Computed values

Crystal; Symmetry; System; Functional; Result
yttrium silver tin sulfide (YAg2SnS4); P2/m; 119Sn Mössbauer spectroscopy; DFT-r2SCAN; "Sn isomer shift δ (vs. CaSnO3 or SnO2) 2.79 mm/s; tin quadrupole splitting Δ -0.16 mm/s; principal EFG component Vzz at the Sn site 1.75 ×10²¹ V/m²; quadrupole asymmetry parameter for tin 0.73"
tin telluride (Sn2Te3); Pnma; 119Sn Mössbauer spectroscopy; r2SCAN+rVV10; "Sn isomer shift δ (vs. CaSnO3 or SnO2) 3.47 mm/s; tin quadrupole splitting Δ 0.42 mm/s; principal EFG component Vzz at the Sn site -4.57 ×10²¹ V/m²; quadrupole asymmetry parameter for tin 0.78"
Y4Al3Sn intermetallic; Pmm2; 119Sn Mössbauer spectroscopy; DFT-r2SCAN; "Sn isomer shift δ (vs. CaSnO3 or SnO2) 1.75 mm/s; tin quadrupole splitting Δ 0.54 mm/s; principal EFG component Vzz at the Sn site -6.50 ×10²¹ V/m²; quadrupole asymmetry parameter for tin 0.00"
La4 S2 Se1 Sn1; P2/m; 119Sn Mössbauer spectroscopy; r2SCAN+rVV10; "Sn isomer shift δ (vs. CaSnO3 or SnO2) 2.02 mm/s; tin quadrupole splitting Δ -0.08 mm/s; principal EFG component Vzz at the Sn site 0.97 ×10²¹ V/m²; quadrupole asymmetry parameter for tin 0.49"
MgMnSnS4; Imma; 119Sn Mössbauer spectrum; DFT-r2SCAN; "Sn isomer shift δ (vs. CaSnO3 or SnO2) 1.18 mm/s; tin quadrupole splitting Δ 0.67 mm/s; principal EFG component Vzz at the Sn site -7.97 ×10²¹ V/m²; quadrupole asymmetry parameter for tin 0.21"
scandium tin telluride (Sc6SnTe5); C2/m; 119Sn Mössbauer spectroscopy; r2SCAN+rVV10; "Sn isomer shift δ (vs. CaSnO3 or SnO2) 1.86 mm/s; tin quadrupole splitting Δ 0.03 mm/s"
Ag3 S2 Se2 Sn1; C2; 119Sn Mössbauer spectroscopy; r2SCAN+rVV10; "Sn isomer shift δ (vs. CaSnO3 or SnO2) 1.61 mm/s; tin quadrupole splitting Δ 0.02 mm/s; principal EFG component Vzz at the Sn site -0.29 ×10²¹ V/m²; quadrupole asymmetry parameter for tin 0.32"
lithium neptunium tin bromide (LiNpSn2Br8); P2/m; 119Sn Mössbauer spectroscopy; DFT-r2SCAN; "Sn isomer shift δ (vs. CaSnO3 or SnO2) 4.18 mm/s; tin quadrupole splitting Δ -0.42 mm/s; principal EFG component Vzz at the Sn site 4.46 ×10²¹ V/m²; quadrupole asymmetry parameter for tin 0.91"